When monoclinic Li3Cu7 (C2/m, #12) is calculated with PET-MAD-S 1.6 (machine-learned potential) (remark: without LO-TO splitting), the top optical phonon is 468 cm⁻¹.
We ran PBEsol on orthorhombic TiTaCo4Pt2 (Pmm2, #25) (remark: without LO-TO splitting) and found that its top optical phonon is 276 cm⁻¹.
When rhombohedral Sc2BiS (R-3m, #166) is calculated with LDA (remark: without LO-TO splitting), the top optical phonon is 328 cm⁻¹.
We ran SevenNet-0+D3(BJ) (machine-learned potential) on orthorhombic BeZn2SeTe2 (Imm2, #44) (remark: without LO-TO splitting) and found that its top optical phonon is 437 cm⁻¹.
We ran PBEsol on tetragonal Ba2PdAu3Ga4 (P-4m2, #115) (remark: without LO-TO splitting) and found that its top optical phonon is 186 cm⁻¹.
We ran SevenNet-l3i5 (machine-learned potential) on tetragonal MoCo2Ni (I-4m2, #119) (remark: without LO-TO splitting) and found that its top optical phonon is 272 cm⁻¹.
When orthorhombic CoCuO4 (Cmmm, #65) is calculated with PBEsol (remark: doubtful; without LO-TO splitting), the top optical phonon is 695 cm⁻¹.
We ran PET-OMat-S (machine-learned potential) on monoclinic Zr4Mo3 (C2/m, #12) (remark: without LO-TO splitting) and found that its top optical phonon is 209 cm⁻¹.
We ran PBEsol on tetragonal MgTaAg6 (P4/mmm, #123) (remark: without LO-TO splitting) and found that its top optical phonon is 222 cm⁻¹.
We ran HSE06 on orthorhombic NiIr2Cu3 (Pmmm, #47) (remark: without LO-TO splitting) and found that its top optical phonon is 236 cm⁻¹.
When tetragonal ordered LiIn0.5Ga0.5Te2 (I-42m, #121) is calculated with PET-OMat-S (machine-learned potential) (remark: without LO-TO splitting), the top optical phonon is 311 cm⁻¹.
We ran SevenNet-0+D3(BJ) (machine-learned potential) on Sc4InAl2N7 (R-3m) (remark: without LO-TO splitting) and found that its top optical phonon is 704 cm⁻¹.
We ran SevenNet-l3i5 (machine-learned potential) on orthorhombic Ca2ZrSnO6 (Pmm2, #25) (remark: without LO-TO splitting) and found that its top optical phonon is 776 cm⁻¹.
When tetragonal PdRu8 (I4/mmm, #139) is calculated with PBEsol (remark: without LO-TO splitting), the top optical phonon is 250 cm⁻¹.
We ran PBEsol on AlB2-type niobium diboride (remark: without LO-TO splitting) and found that its top optical phonon is 808 cm⁻¹.
When tetragonal Ni2CuAl (P4/mmm, #123) is calculated with EAM (force field) (remark: doubtful: it relaxed to a cell whose proportions differ from the given one's by over 8%; without LO-TO splitting), the top optical phonon is 319 cm⁻¹.
We ran SevenNet-0+D3(BJ) (machine-learned potential) on orthorhombic SPF3 (Pnma, #62) (remark: doubtful: it relaxed to a cell whose proportions differ from the given one's by over 8%; without LO-TO splitting) and found that its top optical phonon is 777 cm⁻¹.
When TiV4Mo (F-43m) is calculated with HSE06 (remark: without LO-TO splitting), the top optical phonon is 351 cm⁻¹.
When rhombohedral cadmium aluminate (CdAl2O4) (R3m, #160) is calculated with PBEsol (remark: without LO-TO splitting), the top optical phonon is 781 cm⁻¹.
When MgCoAl4O8 (F-43m) is calculated with HSE06 (remark: without LO-TO splitting), the top optical phonon is 785 cm⁻¹.
We ran rVV10 on CFN (I4mm) (remark: without LO-TO splitting) and found that its top optical phonon is 2271 cm⁻¹.
When rhombohedral Pb3Nb2O8 (R-3m, #166) is calculated with MACE-MPA-0 (machine-learned potential) (remark: without LO-TO splitting), the top optical phonon is 816 cm⁻¹.
When Co3FeNi4 (Cm) is calculated with EAM (force field) (remark: without LO-TO splitting), the top optical phonon is 315 cm⁻¹.
We ran SevenNet-0 (machine-learned potential) on monoclinic W2Ru7Co3 (Pm, #6) (remark: without LO-TO splitting) and found that its top optical phonon is 273 cm⁻¹.
We ran PET-MAD-S 1.6+D3(BJ) (machine-learned potential) on LiCdCl3 (C2/m) (remark: without LO-TO splitting) and found that its top optical phonon is 336 cm⁻¹.
We ran MACE-MPA-0 (machine-learned potential) on tetragonal Au4Zn4Ge (I4/mmm, #139) (remark: without LO-TO splitting) and found that its top optical phonon is 136 cm⁻¹.
We ran MACE-MPA-0 (machine-learned potential) on orthorhombic InBi2S4 (Pbam, #55) (remark: doubtful: it relaxed to a cell whose proportions differ from the given one's by over 8%; without LO-TO splitting) and found that its top optical phonon is 253 cm⁻¹.
We ran SevenNet-0 (machine-learned potential) on tetragonal Cr7Ir (P4/mmm, #123) (remark: without LO-TO splitting) and found that its top optical phonon is 221 cm⁻¹.
We ran AM05 on Ta2MnIn (P4/mmm) (remark: without LO-TO splitting) and found that its top optical phonon is 230 cm⁻¹.
We ran MACE-MPA-0 (machine-learned potential) on Rb2KCu3Sb2 (R-3m) (remark: without LO-TO splitting) and found that its top optical phonon is 233 cm⁻¹.
When orthorhombic HfNiSi3 (Cmmm, #65) is calculated with HSE06 (remark: without LO-TO splitting), the top optical phonon is 520 cm⁻¹.
When tetragonal Ni2AgCuIn8 (P422, #89) is calculated with PET-OMat-S (machine-learned potential) (remark: without LO-TO splitting), the top optical phonon is 183 cm⁻¹.